First-principles data

With DFT-LDA, we obtain for neutral O at an interstitial site (O_i) in InMgCa (#139) (30-atom cell, from the pure elements) (remark: doubtful: it includes the strain energy of another functional's geometry) a defect formation enthalpy ΔHf of -4.50 eV.

With DFT (PBEsol), we obtain for the neutral Cd vacancy (VCd) (site 2 of 3) in ordered Cd0.75Hg0.25Te (#156) (32-atom cell, from the pure elements) a defect formation enthalpy ΔHf of 2.26 eV.